DFT results

When the aqueous cleavage of the Si-O bond of SiF3-OAl(OH)2(H2O) (a cluster model of a silicate of Al) by HF2⁻ (3 further explicit waters, etchant at 1 mol/L, an alternative to the lowest path found, associative path) is calculated with r2SCAN-D4/SMD//B3LYP-D4 (remark: this method missed its lab check; the metal has fewer neighbors than in many solids, so may react far more easily than its film; the metal may hold too few waters; forms with a further bridge, which can be much lower, were left out), the Gibbs free energy barrier at 25 °C (largest rise from the reactants or any preceding minimum) is 49.9 kJ/mol. We ran r2SCAN-D4/SMD//B3LYP-D4 on the cleavage of the Si–O bond in Si(OH)3-OH by aqueous H3PO4 (4 additional explicit water molecules, 1 M etchant, associative mechanism) (remark: this method missed its lab check) and found that its Gibbs free energy barrier at 25 °C (largest rise from the reactants or any preceding minimum) is 58.5 kJ/mol and its log10 of the Eyring rate constant per bond (s⁻¹) at 25 °C and 1 M etchant is 2.6. When the aqueous oxidation of the Si-Si bond of Si(BH3⁻)(SiH3)(OH)-SiH3 (a cluster model of silicon with boron) by H2O2 (3 additional explicit water molecules, 1 M etchant, stepwise oxidation, alternative to the lowest pathway found) is calculated with LC-ωPBE-D3(BJ)/SMD//B3LYP-D4 (remark: this method missed its lab check), the Gibbs free energy barrier at 25 °C (largest rise from the reactants or any preceding minimum) is 153.7 kJ/mol. We ran PBE0-D3(BJ)/SMD//B3LYP-D4 on the aqueous oxidation of the Si-H bond of SiH2(CH3)-H (a cluster model of hydrogen-rich SiC or SiCO) by peracetic acid (with 3 extra water molecules treated explicitly, 1 mol L⁻¹ etchant, oxidation via a multistep mechanism) (remark: this method missed its lab check) and found that its Gibbs free energy barrier at 25 °C (largest rise from the reactants or any preceding minimum) is 126.6 kJ/mol and its log10 of the Eyring rate constant per bond (s⁻¹) at 25 °C and 1 M etchant is -9.4. We ran LC-ωPBE-D3(BJ)/SMD//B3LYP-D4 on the aqueous oxidation of the Si-Si bond of Si(SiH3)(OH)2-SiH3 (a cluster model of silicon) by H2SO5 (3 further explicit waters, etchant at 1 mol/L, its parts already together, one-step oxidation) (remark: this method missed its lab check) and found that its Gibbs free energy barrier at 25 °C (largest rise from the reactants or any preceding minimum) is 102.7 kJ/mol and its base-10 logarithm of the per-bond Eyring rate in s⁻¹ at 25 °C and a pre-associated etchant concentration of 1 mol L⁻¹ is -5.2. We ran PBE0-D3(BJ)/SMD//B3LYP-D4 on Ge–O bond cleavage of the Ge(GeH3)(OH)2–OGeH3 cluster (native GeOx model) by HF in water (3 additional explicit water molecules, 1 M etchant, associative pathway, not the lowest path found) (remark: this method missed its lab check) and found that its Gibbs free energy barrier at 25 °C (largest rise from the reactants or any preceding minimum) is 58.0 kJ/mol. When Ge–Ge bond breaking in Ge(OGeH3)2(GeH3)–GeH3 by OH⁻ in aqueous medium, a molecular model of germanium covered by its native oxide (3 additional explicit water molecules, 1 M etchant, associative mechanism) is calculated with ωB97M-V/C-PCM//B3LYP-D4 (remark: this method missed its lab check; ωB97M-V's barriers for Ge and SiGe are far above those from measured etch rates), the Gibbs free energy barrier at 25 °C (largest rise from the reactants or any preceding minimum) is 63.8 kJ/mol and the log10 of the Eyring rate constant per bond (s⁻¹) at 25 °C and 1 M etchant is 1.6. When aqueous-phase OH⁻ attack cleaving the Ti–N linkage of the TiF3-NHTi(OH)3 cluster representing an oxidized titanium nitride surface (extra explicit H2O: 3, etchant: 1 mol/L, reaction type: hydrolysis) is calculated with r2SCAN-D4/SMD//B3LYP-D4 (remark: this method missed its lab check; rough, as its top isn't a saddle; the metal has fewer neighbors than in many solids, so may react far more easily than its film; the metal may hold too few waters; ωB97M-V's barriers on metals are below measured ones; forms with a further bridge, which can be much lower, were left out), the Gibbs free energy barrier at 25 °C (largest rise from the reactants or any preceding minimum) is 23.4 kJ/mol and the log10 of the Eyring rate constant per bond (s⁻¹) at 25 °C and 1 M etchant is 8.7. When neutral aqueous hydrolysis of Si(OH)2F–GeH3 (a cluster mimicking SiGe) at the Si–Ge bond (model with 3 extra explicit waters, reacting associatively in pure water) is calculated with r2SCAN-D4/SMD//B3LYP-D4 (remark: this method missed its lab check; ωB97M-V's barriers for Ge and SiGe are far above those from measured etch rates), the Gibbs free energy barrier at 25 °C (largest rise from the reactants or any preceding minimum) is 60.5 kJ/mol and the log10 of the Eyring rate constant per bond (s⁻¹) in pure water at 25 °C is 2.2. When the aqueous cleavage of the Ti-N bond of TiF3-NH2 (a cluster model of the oxidised surface of a nitride of Ti) by OH⁻ (3 further explicit waters, etchant at 1 mol/L, hydrolysis) is calculated with ωB97M-V/C-PCM//B3LYP-D4 (remark: this method missed its lab check; the metal has fewer neighbors than in many solids, so may react far more easily than its film; the metal may hold too few waters; ωB97M-V's barriers on metals are below measured ones), the Gibbs free energy barrier at 25 °C (largest rise from the reactants or any preceding minimum) is 22.6 kJ/mol and the log10 of the Eyring rate constant per bond (s⁻¹) at 25 °C and 1 M etchant is 8.8. When the aqueous cleavage of the Si-Si bond of SiH(OH)-SiH2 in the ring SiH(OH)(SiH2)5 (a cluster model of amorphous silicon) by F⁻ (3 further explicit waters, etchant at 1 mol/L, associative path) is calculated with LC-ωPBE-D3(BJ)/SMD//B3LYP-D4 (remark: this method missed its lab check; rough, as its top isn't a saddle), the Gibbs free energy barrier at 25 °C (largest rise from the reactants or any preceding minimum) is 73.1 kJ/mol and the log10 of the Eyring rate constant per bond (s⁻¹) at 25 °C and 1 M etchant is 0.0. When the aqueous cleavage of the Ge-H bond of Ge(GeH3)3-H (a cluster model of germanium) by OH⁻ with N(CH3)4⁺ (3 further explicit waters, etchant at 1 mol/L, its parts already together, an alternative to the lowest path found, direct path with no adduct) is calculated with LC-ωPBE-D3(BJ)/SMD//B3LYP-D4 (remark: this method missed its lab check; ωB97M-V's barriers for Ge and SiGe are far above those from measured etch rates), the Gibbs free energy barrier at 25 °C (largest rise from the reactants or any preceding minimum) is 126.4 kJ/mol.